Calculated properties

We ran DFT-HSE06 on V3Mo2Ru [Cmmm] and found that its density of states within about 0.4 eV of the Fermi energy is 0.427 states/eV per atom.